DFT results

r2SCAN-D4/SMD//B3LYP-D4 run on aqueous oxidation of the Si-Si bond of Si(OH)-Si at a corner of a ten-atom cage cut from silicon and capped with H, as on a (111) face (a cluster model of silicon) by HO2⁻, 3 further explicit waters, etchant at 1 mol/L, multistep oxidation (remark: this method missed its lab check; the change with temperature is unreliable) finished: log10 of the Eyring rate per bond in s⁻¹ (80 °C, 1 mol/L of etchant) = 6.6
HSE06 on r2SCAN geometries run on amorphous In-Ga-O with In:Ga = 2:1, In atom (bonded to 6 O at 2.14 to 2.35 Å), defect-free, quenched sample 2 (remark: such values missed their lab check, which had only other elements; a learned potential made the glass) finished: quadrupole coupling C_Q of ¹¹⁵In = 254 MHz
PBEsol on r2SCAN geometries run on indium arsenide (InAs) (P6_3mc), slip by 1/3[-1-123] on the (11-22) plane, between atomic planes 1.38 Å apart (remark: not checked against measurements) finished: unstable stacking fault energy (also relaxed sideways) = 1236 mJ/m²
LDA run on polar o-HfO2 with 6.25% of the cations replaced by Si, (001) film at -2% biaxial strain, one quasi-random Hf30Si2O64 cell, lowest unconstrained path found for polarization reversal in 32 formula units (remark: not checked against measurements; the saddle is unconfirmed) finished: switching barrier = 14.5 meV per formula unit
RPBE run on O segregated at the Σ5 (210)[001] symmetric tilt grain boundary in bcc Mo, one solute atom per 0.89 nm² (remark: only its sign in r2SCAN was checked against measurements) finished: Rice-Wang change in the work of separation per solute atom (negative if embrittling) (solute at its most stable site on either fracture surface) = -2.32 eV
transition-state theory on PBE0-D3(BJ) run on gas-phase reaction Nb(NEtMe)5 → Nb(NHMe)(NEtMe)4 + C2H4 (remark: not checked against measurements) finished: log10 of the high-pressure rate constant in s⁻¹ (200 °C) = -17.8, log10 of the high-pressure rate constant in s⁻¹ (300 °C) = -12.3, log10 of the high-pressure rate constant in s⁻¹ (400 °C) = -8.4
r2SCAN+rVV10 run on rearranged form of bare β-Ga2O3(010), after adsorbing 15.3 HCl per nm², reaction HCl(g) → HCl(surface, split or whole), 1.37 nm² cell (remark: not checked against measurements; a rebuilt layer, which a real surface needn't reach) finished: mean reaction energy (from zero up to this coverage) = -1.09 eV, mean reaction energy (from 10.2 per nm² up to this coverage) = -0.10 eV
r2SCAN run on AlSb (F-43m), Lomer edge dislocation, Burgers vector 1/2⟨110⟩, line along ⟨110⟩, glide plane (001), core structure: 5/7 ring, dipole array with cores 22 Å apart (remark: not checked against measurements; depends a little on where the elastic correction puts the line; the crystal between the cell's cores is strongly sheared) finished: core energy (core radius b, mean of the Al and Sb cores) = 0.215 eV/Å